We ran LDA on MgCd2CuO4 (P3m1) and found that its density of states within about 0.2 eV of the Fermi level is 0.503 states/eV per atom and its largest spin moment on one atom is 0.000 μB.

When SiPb (F-43m, no. 216) is calculated with PW91, the density of states within about 0.2 eV of the Fermi level is 0.109 states/eV per atom and the energy relative to the I-4m2 structure is -130.6 meV/atom.

We ran PBEsol on Pt3Ge2 (Cmcm, no. 63) (-1.2% strain applied along the [010] axis) and found that its density of states within about 0.2 eV of the Fermi level is 0.399 states/eV per atom, its energy relative to the unstrained cell is 1.078 meV/atom and its uniaxial stress, positive in tension is -1.654 GPa.

When Ba2Bi (I4/mmm, no. 139) ((001) plane strained biaxially by +2%) is calculated with SCAN, the density of states within about 0.2 eV of the Fermi level is 0.465 states/eV per atom.

We ran LDA on Ta2AsP (Imm2) (-2.25% biaxial strain in the (001) plane) and found that its density of states within about 0.2 eV of the Fermi level is 0.142 states/eV per atom.

We ran GFN1-xTB (tight binding) on SnSi4CGe4 (R3m) (at 9 GPa) and found that its density of states within about 0.2 eV of the Fermi level is 0.139 states/eV per atom.

When VAsBr (P3m1, no. 156) (+2% strain applied along the [1-100] axis) is calculated with PBE+D3(BJ), the density of states within about 0.2 eV of the Fermi level is 0.707 states/eV per atom, the mean Fermi velocity is 1.898 10⁵ m/s, the spin polarisation near the Fermi level is 36.82 %, the largest spin moment on one atom is 0.809 μB, the energy relative to the unstrained cell is 1.476 meV/atom and the uniaxial stress, positive in tension is 1.126 GPa.

When a sheet of IrRuCl6 (+2% uniaxial strain along a shortest lattice vector) is calculated with PW91, the density of states within about 0.2 eV of the Fermi level is 0.866 states/eV per atom, the spin polarisation near the Fermi level is -92.79 % and the largest spin moment on one atom is 0.681 μB.

When Ag3Sb (Pmm2) (-0.8% uniaxial strain along [100]) is calculated with r²SCAN, the density of states within about 0.2 eV of the Fermi level is 0.291 states/eV per atom, the mean Fermi velocity is 8.672 10⁵ m/s, the energy relative to the unstrained cell is 0.211 meV/atom and the uniaxial stress, positive in tension is -0.479 GPa.

We ran optB88-vdW on Ge2C (I4/mmm, no. 139) (remark: doubtful) and found that its density of states within about 0.2 eV of the Fermi level is 0.421 states/eV per atom.

We ran LDA on TiMo (Cmmm, no. 65) (+2% strain applied along the [001] axis) and found that its density of states within about 0.2 eV of the Fermi level is 1.177 states/eV per atom, its mean Fermi velocity is 4.601 10⁵ m/s, its energy relative to the unstrained cell is 2.751 meV/atom and its uniaxial stress, positive in tension is 3.087 GPa.

When Cs2PdAuF6 (Fm-3m, no. 225) is calculated with LDA, the density of states within about 0.2 eV of the Fermi level is 0.301 states/eV per atom.

When NiFe (R-3m) is calculated with LDA (remark: doubtful), the density of states within about 0.2 eV of the Fermi level is 1.060 states/eV per atom and the spin polarisation near the Fermi level is -25.53 %.

We ran r²SCAN on Ta2WCN2 (Amm2, no. 38) ((100) plane strained biaxially by +1.6%) and found that its density of states within about 0.2 eV of the Fermi level is 0.047 states/eV per atom.

We ran r2SCAN+rVV10 on L12 Pt3Ga (Pm-3m, no. 221) (lattice parameters set to Pt3Al values) and found that its density of states within about 0.2 eV of the Fermi level is 0.593 states/eV per atom and its mean Fermi velocity is 3.746 10⁵ m/s.

We ran LDA on Nb2Si3C3Sn2 (P3m1, no. 156) and found that its density of states within about 0.2 eV of the Fermi level is 0.674 states/eV per atom.